Computed values

When the neutral point defect v_{Se} in a sheet of Sn3S4Se2 (27-atom host supercell) is calculated with r2SCAN meta-GGA, the E_vac − E_CBM is 5.03 eV.

When the (11-20) surface of Rb2HfF6 (space group P-3m1) (6.1 Å film) is calculated with r2SCAN meta-GGA, the E_vac − E_CBM is 1.20 eV.

We ran HSE06 hybrid DFT on the monoclinic PdPb2Cl6(001) surface (space group P2_1/c, no. 14) (film thickness 12.1 Å) and found that its E_vac − E_CBM is 4.30 eV.

When the cubic OsSr2H6(110) surface (space group Fm-3m, no. 225) (film thickness 8.0 Å) is calculated with HSE06 hybrid DFT, the E_vac − E_CBM is 1.95 eV.

We ran HSE12 on the (100) face of orthorhombic AlAsO4 (aluminum orthoarsenate) (space group Cmmm, no. 65) (film thickness 6.0 Å) and found that its E_vac − E_CBM is 8.14 eV.

When the monoclinic In4S3Se3(100) surface (space group C2, no. 5) (film thickness 14.7 Å) is calculated with DFT (PBEsol), the E_vac − E_CBM is 5.40 eV.

When the tetragonal TlHBr2(100) surface (space group I4/mcm, no. 140) (film thickness 11.0 Å) is calculated with DFT (PBEsol), the E_vac − E_CBM is 3.64 eV.

When the (100) surface of Li2SrSnSe4 (space group I-42m) (7.0 Å film) is calculated with PBEsol+D3(BJ), the E_vac − E_CBM is 3.85 eV.

We ran HSE06 hybrid DFT on the orthorhombic Hg2MgSe3(100) surface (space group Imm2, no. 44) (film thickness 6.5 Å) and found that its E_vac − E_CBM is 4.01 eV.

We ran r2SCAN meta-GGA on the cubic AuBa2Sb(110) surface (space group Fm-3m, no. 225) (film thickness 5.7 Å) and found that its E_vac − E_CBM is 2.37 eV.

We ran r2SCAN+SOC on the orthorhombic Ag2SbS3(100) surface (space group Imm2, no. 44) (film thickness 9.2 Å) and found that its E_vac − E_CBM is 4.48 eV.

When a free-standing 2D crystal of monoclinic HfS2Cl2 (space group C2/m, no. 12) (1-layer-thick film) is calculated with rev-vdW-DF2, the E_vac − E_CBM is 4.44 eV.

We ran TASK on a thin film exposing the (100) face of Tl3Na2Br5 (with a thickness of about 13 Å, orientation given in the ordered crystal's own axes) and found that its E_vac − E_CBM is 1.54 eV.

When the orthorhombic HgCd2S3(010) surface (space group Cmc2_1, no. 36) (film thickness 3.6 Å) is calculated with vdW-DF2, the E_vac − E_CBM is 4.04 eV.

We ran r2SCAN+D3(BJ) on a free-standing 2D crystal of 4H-plumbous iodide (space group P6_3mc, no. 186) (1-layer-thick film) and found that its E_vac − E_CBM is 3.68 eV.

When the point defect I_{Br} in a sheet of At2Br (1 in every 12 substituted) is calculated with r2SCAN+D4 (remark: doubtful), the E_vac − E_CBM is 4.81 eV.